Calculated properties

compound & system & theory & remark & result \\
\hline
gaseous SnH2(NH2)2 & name: diamidodihydridotin & G0W0@ωB97X-D3(BJ)//ωB97X-D3(BJ) & - & ionization energy of occupied level 1, counted from the highest, degenerate levels grouped 9.3 eV \\
gaseous WSF3 & name: trifluorosulfidotungsten & G0W0@ωB97X-D3(BJ)//ωB97X-D3(BJ) & not checked against measurements & ionization energy of occupied level 1, counted from the highest, degenerate levels grouped 8.8 eV; ionization energy of occupied level 2, counted from the highest, degenerate levels grouped 11.2 eV; ionization energy of occupied level 3, counted from the highest, degenerate levels grouped 11.2 eV; ionization energy of occupied level 4, counted from the highest, degenerate levels grouped 11.6 eV; ionization energy of occupied level 5, counted from the highest, degenerate levels grouped 12.5 eV; ionization energy of occupied level 6, counted from the highest, degenerate levels grouped 15.4 eV \\
gaseous HfCp2H2 & name: bis(cyclopentadienyl)dihydridohafnium & G0W0@ωB97X-D3(BJ)//ωB97X-D3(BJ) & not checked against measurements & ionization energy of occupied level 1, counted from the highest, degenerate levels grouped 9.0 eV; ionization energy of occupied level 2, counted from the highest, degenerate levels grouped 9.0 eV; ionization energy of occupied level 3, counted from the highest, degenerate levels grouped 9.4 eV; ionization energy of occupied level 4, counted from the highest, degenerate levels grouped 9.4 eV; ionization energy of occupied level 5, counted from the highest, degenerate levels grouped 9.5 eV; ionization energy of occupied level 6, counted from the highest, degenerate levels grouped 9.7 eV \\
gaseous ScFCl2 & name: dichlorofluoroscandium & G0W0@ωB97X-D3(BJ)//ωB97X-D3(BJ) & not checked against measurements & ionization energy of occupied level 1, counted from the highest, degenerate levels grouped 12.0 eV; ionization energy of occupied level 2, counted from the highest, degenerate levels grouped 12.3 eV; ionization energy of occupied level 3, counted from the highest, degenerate levels grouped 12.8 eV; ionization energy of occupied level 4, counted from the highest, degenerate levels grouped 13.3 eV; ionization energy of occupied level 5, counted from the highest, degenerate levels grouped 15.2 eV; ionization energy of occupied level 6, counted from the highest, degenerate levels grouped 15.6 eV \\
gaseous Sb(iPr)Cl2 & name: dichloro(isopropyl)antimony & G0W0@ωB97X-D3(BJ)//ωB97X-D3(BJ) & - & ionization energy of occupied level 1, counted from the highest, degenerate levels grouped 9.4 eV \\
gaseous Hf(OMe)3(OSiMe3) & name: trimethoxo(trimethylsiloxo)hafnium & G0W0@ωB97X-D3(BJ)//ωB97X-D3(BJ) & not checked against measurements & ionization energy of occupied level 1, counted from the highest, degenerate levels grouped 10.0 eV; ionization energy of occupied level 2, counted from the highest, degenerate levels grouped 10.1 eV; ionization energy of occupied level 3, counted from the highest, degenerate levels grouped 10.5 eV; ionization energy of occupied level 4, counted from the highest, degenerate levels grouped 10.7 eV; ionization energy of occupied level 5, counted from the highest, degenerate levels grouped 11.1 eV; ionization energy of occupied level 6, counted from the highest, degenerate levels grouped 12.1 eV \\
gaseous ZrCl4(NMe3) & name: tetrachloro(trimethylamine)zirconium & G0W0@ωB97X-D3(BJ)//ωB97X-D3(BJ) & not checked against measurements & ionization energy of occupied level 1, counted from the highest, degenerate levels grouped 11.0 eV; ionization energy of occupied level 2, counted from the highest, degenerate levels grouped 11.0 eV; ionization energy of occupied level 3, counted from the highest, degenerate levels grouped 11.6 eV; ionization energy of occupied level 4, counted from the highest, degenerate levels grouped 12.0 eV; ionization energy of occupied level 5, counted from the highest, degenerate levels grouped 12.4 eV; ionization energy of occupied level 6, counted from the highest, degenerate levels grouped 12.8 eV \\
gaseous RhF2(OH) & name: difluoro(hydroxo)rhodium & G0W0@ωB97X-D3(BJ)//ωB97X-D3(BJ) & not checked against measurements & ionization energy of occupied level 1, counted from the highest, degenerate levels grouped 10.8 eV; ionization energy of occupied level 2, counted from the highest, degenerate levels grouped 11.4 eV; ionization energy of occupied level 3, counted from the highest, degenerate levels grouped 11.4 eV; ionization energy of occupied level 4, counted from the highest, degenerate levels grouped 11.5 eV; ionization energy of occupied level 5, counted from the highest, degenerate levels grouped 12.1 eV; ionization energy of occupied level 6, counted from the highest, degenerate levels grouped 12.3 eV \\
gaseous InCp3 & name: tris(cyclopentadienyl)indium & G0W0@ωB97X-D3(BJ)//ωB97X-D3(BJ) & - & ionization energy of occupied level 1, counted from the highest, degenerate levels grouped 8.1 eV \\
gaseous SiMe3(CF3) & name: trimethyl(trifluoromethyl)silane & G0W0@ωB97X-D3(BJ)//ωB97X-D3(BJ) & - & ionization energy of occupied level 1, counted from the highest, degenerate levels grouped 11.6 eV; ionization energy of occupied level 2, counted from the highest, degenerate levels grouped 11.6 eV; ionization energy of occupied level 3, counted from the highest, degenerate levels grouped 14.1 eV; ionization energy of occupied level 4, counted from the highest, degenerate levels grouped 14.4 eV; ionization energy of occupied level 5, counted from the highest, degenerate levels grouped 14.7 eV; ionization energy of occupied level 6, counted from the highest, degenerate levels grouped 14.8 eV \\
gaseous MoMeF & name: fluoro(methyl)molybdenum & G0W0@ωB97X-D3(BJ)//ωB97X-D3(BJ) & not checked against measurements & ionization energy of occupied level 1, counted from the highest, degenerate levels grouped 8.3 eV; ionization energy of occupied level 2, counted from the highest, degenerate levels grouped 8.5 eV; ionization energy of occupied level 3, counted from the highest, degenerate levels grouped 9.1 eV; ionization energy of occupied level 4, counted from the highest, degenerate levels grouped 10.3 eV; ionization energy of occupied level 5, counted from the highest, degenerate levels grouped 10.7 eV; ionization energy of occupied level 6, counted from the highest, degenerate levels grouped 13.6 eV \\
gaseous SbCl3(py) & name: trichloro(pyridine)antimony & G0W0@ωB97X-D3(BJ)//ωB97X-D3(BJ) & - & ionization energy of occupied level 1, counted from the highest, degenerate levels grouped 9.6 eV \\
gaseous ReO2(NMe2) & name: (dimethylamido)dioxorhenium & G0W0@ωB97X-D3(BJ)//ωB97X-D3(BJ) & not checked against measurements & ionization energy of occupied level 1, counted from the highest, degenerate levels grouped 8.3 eV; ionization energy of occupied level 2, counted from the highest, degenerate levels grouped 10.6 eV; ionization energy of occupied level 3, counted from the highest, degenerate levels grouped 11.3 eV; ionization energy of occupied level 4, counted from the highest, degenerate levels grouped 11.7 eV; ionization energy of occupied level 5, counted from the highest, degenerate levels grouped 12.5 eV; ionization energy of occupied level 6, counted from the highest, degenerate levels grouped 13.3 eV \\
gaseous PtCl & name: platinum monochloride & G0W0@ωB97X-D3(BJ)//ωB97X-D3(BJ) & not checked against measurements & ionization energy of occupied level 1, counted from the highest, degenerate levels grouped 9.6 eV; ionization energy of occupied level 2, counted from the highest, degenerate levels grouped 9.7 eV; ionization energy of occupied level 3, counted from the highest, degenerate levels grouped 10.1 eV; ionization energy of occupied level 4, counted from the highest, degenerate levels grouped 10.5 eV; ionization energy of occupied level 5, counted from the highest, degenerate levels grouped 12.2 eV; ionization energy of occupied level 6, counted from the highest, degenerate levels grouped 13.0 eV \\
gaseous GaCl(AsH3) & name: (arsine)chlorogallium & G0W0@ωB97X-D3(BJ)//ωB97X-D3(BJ) & - & ionization energy of occupied level 1, counted from the highest, degenerate levels grouped 9.2 eV \\
gaseous ZrCl2(NH2)2 & name: diamidodichlorozirconium & G0W0@ωB97X-D3(BJ)//ωB97X-D3(BJ) & not checked against measurements & ionization energy of occupied level 1, counted from the highest, degenerate levels grouped 10.1 eV; ionization energy of occupied level 2, counted from the highest, degenerate levels grouped 10.5 eV; ionization energy of occupied level 3, counted from the highest, degenerate levels grouped 11.6 eV; ionization energy of occupied level 4, counted from the highest, degenerate levels grouped 11.9 eV; ionization energy of occupied level 5, counted from the highest, degenerate levels grouped 12.6 eV; ionization energy of occupied level 6, counted from the highest, degenerate levels grouped 13.6 eV \\
gaseous Si(nPr)(OMe) & name: methoxo(propyl)silicon & G0W0@ωB97X-D3(BJ)//ωB97X-D3(BJ) & - & ionization energy of occupied level 1, counted from the highest, degenerate levels grouped 8.3 eV; ionization energy of occupied level 2, counted from the highest, degenerate levels grouped 11.4 eV; ionization energy of occupied level 3, counted from the highest, degenerate levels grouped 11.5 eV; ionization energy of occupied level 4, counted from the highest, degenerate levels grouped 12.2 eV; ionization energy of occupied level 5, counted from the highest, degenerate levels grouped 12.2 eV; ionization energy of occupied level 6, counted from the highest, degenerate levels grouped 12.7 eV \\
gaseous FNO & name: nitrosyl fluoride & G0W0@ωB97X-D3(BJ)//ωB97X-D3(BJ) & - & ionization energy of occupied level 1, counted from the highest, degenerate levels grouped 13.0 eV; ionization energy of occupied level 2, counted from the highest, degenerate levels grouped 14.9 eV; ionization energy of occupied level 3, counted from the highest, degenerate levels grouped 19.0 eV; ionization energy of occupied level 4, counted from the highest, degenerate levels grouped 19.4 eV \\
gaseous CHI2 & name: diiodomethyl radical & G0W0@ωB97X-D3(BJ)//ωB97X-D3(BJ) & not checked against measurements & ionization energy of occupied level 1, counted from the highest, degenerate levels grouped 8.1 eV; ionization energy of occupied level 2, counted from the highest, degenerate levels grouped 9.8 eV; ionization energy of occupied level 3, counted from the highest, degenerate levels grouped 10.3 eV; ionization energy of occupied level 4, counted from the highest, degenerate levels grouped 11.2 eV; ionization energy of occupied level 5, counted from the highest, degenerate levels grouped 12.3 eV; ionization energy of occupied level 6, counted from the highest, degenerate levels grouped 13.0 eV \\
gaseous RhBr4 & name: rhodium tetrabromide & G0W0@ωB97X-D3(BJ)//ωB97X-D3(BJ) & not checked against measurements & ionization energy of occupied level 1, counted from the highest, degenerate levels grouped 9.7 eV; ionization energy of occupied level 2, counted from the highest, degenerate levels grouped 10.0 eV; ionization energy of occupied level 3, counted from the highest, degenerate levels grouped 10.2 eV; ionization energy of occupied level 4, counted from the highest, degenerate levels grouped 10.5 eV; ionization energy of occupied level 5, counted from the highest, degenerate levels grouped 10.7 eV; ionization energy of occupied level 6, counted from the highest, degenerate levels grouped 10.7 eV \\
gaseous GeH2(vinyl) & name: dihydrido(vinyl)germanium & G0W0@ωB97X-D3(BJ)//ωB97X-D3(BJ) & not checked against measurements & ionization energy of occupied level 1, counted from the highest, degenerate levels grouped 8.0 eV; ionization energy of occupied level 2, counted from the highest, degenerate levels grouped 10.6 eV; ionization energy of occupied level 3, counted from the highest, degenerate levels grouped 10.9 eV; ionization energy of occupied level 4, counted from the highest, degenerate levels grouped 11.5 eV; ionization energy of occupied level 5, counted from the highest, degenerate levels grouped 12.1 eV; ionization energy of occupied level 6, counted from the highest, degenerate levels grouped 12.4 eV \\
gaseous Rh(SiH3)(CO) & name: carbonyl(silyl)rhodium & G0W0@ωB97X-D3(BJ)//ωB97X-D3(BJ) & not checked against measurements & ionization energy of occupied level 1, counted from the highest, degenerate levels grouped 8.0 eV; ionization energy of occupied level 2, counted from the highest, degenerate levels grouped 8.7 eV; ionization energy of occupied level 3, counted from the highest, degenerate levels grouped 9.3 eV; ionization energy of occupied level 4, counted from the highest, degenerate levels grouped 9.6 eV; ionization energy of occupied level 5, counted from the highest, degenerate levels grouped 10.5 eV; ionization energy of occupied level 6, counted from the highest, degenerate levels grouped 12.3 eV \\
gaseous AlMe(SiMe3) & name: methyl(trimethylsilyl)aluminium & G0W0@ωB97X-D3(BJ)//ωB97X-D3(BJ) & not checked against measurements & ionization energy of occupied level 1, counted from the highest, degenerate levels grouped 6.8 eV; ionization energy of occupied level 2, counted from the highest, degenerate levels grouped 8.7 eV; ionization energy of occupied level 3, counted from the highest, degenerate levels grouped 9.2 eV; ionization energy of occupied level 4, counted from the highest, degenerate levels grouped 10.8 eV; ionization energy of occupied level 5, counted from the highest, degenerate levels grouped 11.8 eV; ionization energy of occupied level 6, counted from the highest, degenerate levels grouped 12.4 eV \\
gaseous Al(NH2)2 & name: diamidoaluminium & G0W0@ωB97X-D3(BJ)//ωB97X-D3(BJ) & not checked against measurements & ionization energy of occupied level 1, counted from the highest, degenerate levels grouped 8.0 eV; ionization energy of occupied level 2, counted from the highest, degenerate levels grouped 9.5 eV; ionization energy of occupied level 3, counted from the highest, degenerate levels grouped 10.3 eV; ionization energy of occupied level 4, counted from the highest, degenerate levels grouped 13.4 eV; ionization energy of occupied level 5, counted from the highest, degenerate levels grouped 15.0 eV; ionization energy of occupied level 6, counted from the highest, degenerate levels grouped 15.3 eV \\